Calculated properties

[RPBE ΔSCF on r2SCAN+rVV10 geometries] structurally distorted (100)-oriented cubic TaN with a bare surface, surface Ta atom (bonded to 5 N, and to N of the adsorbate; 0.6 Å below the adsorbate-free surface's top heavy atom) beside intact adsorbed SiMe3(NHSiMe3), surface coverage 0.65 nm⁻² (remark: its lab check passed, but had no case like this; the thin slab distorts; the surface is metastable, as it has a lower form; the slab is probably too thin, so it may be 0.4 eV off; at best metastable, as a reacted form is lower): Ta 4f7/2 binding energy shift relative to the substrate peak = -0.01 eV